{"compound": "γ-CuBr (110)", "space_group": "F-43m", "system": "8.1 Å slab", "method": "PBE", "remark": "doubtful: this method may have relaxed the cell to another structure than the given one", "ionization potential [eV]": 5.11}
{"compound": "Ta2GaC", "system": "(10-10) film, about 8 Å thick (on the ordered crystal's own axes), with Li for the outermost Ga", "method": "PBE", "work function [eV]": 2.92}
{"compound": "trigonal In2GaAs2Sb", "space_group": "P3m1", "system": "neutral As monovacancy (next to 1 Ga and 3 In), 24-atom host supercell, chemical potentials taken from the elemental phases", "method": "revPBE", "remark": "doubtful: it includes the strain energy of another functional's geometry", "formation energy [eV]": 1.74}
{"compound": "monoclinic SnSiGe2", "space_group": "Pm", "system": "substitutional Bi on the Si site (site 1 of 3), substitution level 1/6", "method": "LDA", "remark": "doubtful", "substitution energy [eV]": 0.90}
{"compound": "rhombohedral GaBSb2", "space_group": "R3m", "system": "neutral Sb monovacancy (next to 1 B and 3 Ga), simulation box of 28 atoms", "method": "LDA", "density of states within about 0.4 eV of the Fermi level [states/eV per atom]": 0.184}
{"compound": "chalcopyrite CuBS2", "system": "substitutional Ge on the B site, substitution level 1/8", "method": "LAK", "remark": "doubtful: it includes the strain energy of another functional's geometry", "substitution energy [eV]": 2.01}
{"compound": "rhombohedral MoSTe", "space_group": "R3m", "system": "freestanding sheet, thickness 1 layer", "method": "PBE+D3(BJ)", "remark": "doubtful", "electron effective mass [m_e]": 0.66}
{"compound": "rhombohedral HfZrMoW3", "space_group": "R3m", "method": "optB88-vdW", "remark": "doubtful: it includes the strain energy of another functional's geometry", "formation energy [eV/atom]": -0.15}